[r2SCAN] TiMo2 intermetallic in I4/mmm, (1 1 0) surface, 4.4 Å thick layer: mean nearest-neighbour (NN) spacing = 2.519 Å, film thickness t from the outermost nuclear positions = 2.025 Å, minimum nearest-neighbour distance = 2.475 Å
[r2SCAN] Cu3Au-type Ir3Ti, La dopant on a Ti site (La_Ti), sublattice concentration 1/8: substitution energy = 3.23 eV
[r2SCAN+SOC] Hf4NbZn5 in P4/mmm, (101) surface, 13.0 Å film: DOS near EF (about ±0.2 eV) = 0.697 states/eV per atom
[HSE06] GaB4P5 in R3m, Al dopant on a Ga site (Al_Ga), sublattice concentration 1/4: substitution energy = -0.39 eV